Calculated properties

I41/a CaZnF4(101) on P-3m1 BaMg2Bi2(10-11)
functional: r2SCAN+rVV10
work per unit area to separate the interface into two free surfaces: 1.09 J/m²
shortest interfacial contact distance: 1.94 Å
interface dipole Δ: 0.295 eV

β-(AlxIn1−x)2O3 (x = 0.75)/β-AlGaO3, pseudomorphic on β-Ga2O3(010)
functional: a dielectric-dependent hybrid with spin–orbit coupling
remark: this method failed a lab check: barrier for holes
valence band lineup (β-Al1.5In0.5O3 measured from β-AlGaO3): -0.233 eV

rhombohedral Y5Zr3N8 in R-3m, #166
functional: r2SCAN
mean atomic volume: 13.5 A^3/atom

InOBr/Bi2Se3 bilayer
functional: r2SCAN+rVV10
Eb: 10.8 meV Å⁻²
d_interlayer: 3.41 Å
interface dipole Δ: -0.0134 eV

Fm-3m RbF(100) covered by Fm-3m RbI(100)
functional: r2SCAN+rVV10
work per unit area to separate the interface into two free surfaces: 0.186 J/m²
shortest interfacial contact distance: 2.95 Å
interface dipole Δ: 0.663 eV

Co(0001) bonded to bixbyite-type Y2O3(110)
functional: r2SCAN+rVV10
vertical distance across the interface: 2.03 Å

P-3m1 Ta2C(0001)/F-43m CdTe(110) contact
functional: r2SCAN+rVV10 with HSE06 band edges
remark: this method failed a lab check: a barrier's change between two metals on one substrate
n-type SBH: -0.0597 eV
p-type SBH: 1.35 eV

orthorhombic BaLaSi2 in Cmcm, #63
functional: r2SCAN+rVV10
W_adh with MgO(001) (DFT, r²SCAN+rVV10): 0.32 J/m²
interface energy γ_int on MgO(001) from r²SCAN+rVV10: 1.54 J/m²
wetting ratio Wad/2γ with MgO(001) (r²SCAN+rVV10): 0.27